When ZrMo3S8 in Imm2 is calculated with r2SCAN+D3(BJ) (remark: doubtful: the average over energy may be far from the value at the Fermi level itself, and can even change the other way), the density of states N(E) averaged over approximately E_F ± 0.4 eV is 0.264 states/eV per atom.
When ScSbY2O6 in R3 is calculated with MACE-MPA-0 (machine-learned potential), the cell volume per atom is 14 A^3/atom.
When MnTiF6 in P-1 (-1% equibiaxial strain in (010)) is calculated with DFT-HSE06, the net spin moment is 0.0 μ_B/atom.
When Ti3Te4 in C2/m is calculated with DFT-r2SCAN, the distance from titanium to the closest atom in its first coordination shell is 2.710 Å and the longest Ti bond length in the first coordination shell is 3.464 Å.
When La2CrIr3P4 in P-4m2 is calculated with DFT-r2SCAN, the cell length a is 4.215 Å, the lattice parameter c is 9.708 Å, the theoretical density is 9.918 g cm⁻³ and the average distance from each atom to its closest neighbor is 2.564 Å.
When Bi2O2Te in I4/mmm (+1.5% shear strain between [100] and [001]) is calculated with MACE-MPA-0 (machine-learned potential), the E_strained − E_unstrained is 0.357 meV per atom and the shear stress component is 0.370 GPa.
We ran DFT-PBEsol on Pb6HgSTe6 in R3m and found that its calculated minimum direct energy gap is 0.529 eV.
When Y3ScO6 in R-3 (+1.5% strain applied along the [0001] axis) is calculated with DFT-r2SCAN, the E_strained − E_unstrained is 1.218 meV per atom and the axial stress under uniaxial loading (tensile positive) is 1.985 GPa.
When MgH12TeO9 in R3 is calculated with MACE-MPA-0 (machine-learned potential), the formation energy from the elements is -1.4 eV atom⁻¹.
When MoRhNiAg in P4mm is calculated with DFT-PBEsol, the density of states N(E) averaged over approximately E_F ± 0.2 eV is 1.284 states/eV per atom and the mean Fermi velocity ⟨v_F⟩ is 2.576 10⁵ m/s.
We ran optB88-vdW on BaMgZnGa2 in F222 (remark: doubtful: it includes the strain energy of another functional's geometry) and found that its formation energy from the elements is -0.4 eV atom⁻¹.
When Ta3NbO10 in Cm (at 8 GPa) is calculated with GLLB-SC (remark: doubtful: the cell's symmetry or starting geometry may have kept it from a lower structure), the CBM effective mass is 1.41 m_0.